formula; system; functional; remark; highest filled level relative to the wurtzite phase's (aligned at the anions) [eV]; lowest empty level relative to the wurtzite phase's (aligned at the anions) [eV]
sphalerite-type Al₀.₆₇Sc₀.₃₃N with Mg and Si occupying 8.33% and 8.33% of the cation sublattice, respectively; cell and ions relaxed to zero stress, single Al₂₄Sc₁₆Si₄Mg₄N₄₈ SQS cell; HSE06 on r2SCAN+rVV10 geometries; not checked against measurements; 0.00; -0.47
zincblende Al₀.₇₅Sc₀.₂₅N with 2.08% of the cations replaced by Hf and 2.08% of the anions by C; cell and ions relaxed to zero stress, single Al₃₅Sc₁₂HfCN₄₇ SQS cell; HSE06 on r2SCAN+rVV10 geometries; not checked against measurements; 0.01; -0.64
tin-doped, cation-deficient ZnO, hexagonal BN-like polymorph with planarity enforced, 4.17% dopant and 4.17% compensating vacancies on cation sites; cell and ions relaxed to zero stress, single Zn₄₄Sn₂O₄₈ SQS cell; HSE06 on r2SCAN+rVV10 geometries; not checked against measurements; -0.26; 0.07
planar-constrained layered hexagonal phase of AlN with 2.08% of the cations replaced by Hf and 2.08% of the anions by C; cell and ions relaxed to zero stress, single Al₄₇HfCN₄₇ SQS cell; HSE06 on r2SCAN+rVV10 geometries; not checked against measurements; 0.84; 0.31
layered hexagonal (held flat) BeO with Mg on 4.17% of the cation sites; stress-free, one quasi-random Be46Mg2O48 cell; HSE06 on r2SCAN+rVV10 geometries; not checked against measurements; 0.00; -1.61
layered hexagonal (held flat) AlN with Sb on 4.17% of the cation sites; stress-free, one quasi-random Al46Sb2N48 cell; HSE06 on r2SCAN+rVV10 geometries; not checked against measurements; 0.92; 0.27